Calculations on a Zn atom (bonded to 4 O; 2.70 Å from the defect) at an O vacancy holding one H (charge +1; as H on metal; the missing O was bonded to 1 In, 2 Ga and 1 Zn; nearest metals Ga at 1.7 Å, In at 2.5 Å, Ga at 2.6 Å, Zn at 2.7 Å and Ga at 3.4 Å) in low-density amorphous InGaZnO4 (5.53 g/cm³) with r2SCAN meta-GGA (remark: not checked against measurements; a learned potential made the glass; without the cell's charged background, about 0.2 eV higher per unit of positive charge; with the core hole its sign may differ) yield a Zn 1s binding energy shift in the initial-state approximation, relative to the Zn mean in the pristine film of 0.40 eV and a Zn 1s BE shift (initial state only, same atom, defective minus pristine) of 0.18 eV.